formula  case  functional  remark  result
clean Ge(100)-p(2×2) with buckled dimers  surface Ge atom (bonded to 3 Ge, and to B of the adsorbate; 0.4 Å below the adsorbate-free surface's top heavy atom) beside reacted BCl3 (split into BCl2 (on Ge) and Cl (on Ge)), adsorbate coverage of 0.78 per nm²  HSE06 ΔSCF on r2SCAN+rVV10 geometries  its lab check passed, but had no case like this; a 3p hole stands in for the 3d one; other products may be lower  core-level Ge 3d5/2 binding energy (from the vacuum level of the adsorbate-free surface, calibrated to one measured line) 33.88 eV; core-level Ge 3d5/2 binding-energy shift (relative to the substrate's own line) 0.05 eV
Si₀.₅Ge₀.₅(100)-(2×1) with the dangling bond of every dimer atom saturated by one H  surface Ge atom (bonded to H and 2 Ge, and to C of the adsorbate; 0.1 Å above the adsorbate-free surface's top heavy atom) beside reacted CF2 (inserted into a surface Ge-Si bond), adsorbate coverage of 0.82 per nm²  PBEsol ΔSCF on r2SCAN+rVV10 geometries  one random arrangement of the alloy; a 3p hole stands in for the 3d one; other products may be lower  core-level Ge 3d5/2 binding energy (from the vacuum level of the adsorbate-free surface, calibrated to one measured line) 34.07 eV; core-level Ge 3d5/2 binding-energy shift (relative to the substrate's own line) 0.38 eV
Ru(0001) with a quarter monolayer of atomic oxygen adsorbed at hcp hollows in a (2×2) arrangement  Ge atom (in GeH3; bonded to 3 H, and to 3 Ru of the surface) of reacted GeH4 (split into GeH3 (on Ru) and H (on Ru)), adsorbate coverage of 0.99 per nm²  PBEsol ΔSCF on r2SCAN+rVV10 geometries  its lab check passed, but had no case like this; a 3p hole stands in for the 3d one; other products may be lower  core-level Ge 3d5/2 binding energy (from the Fermi level, calibrated to one measured line) 29.26 eV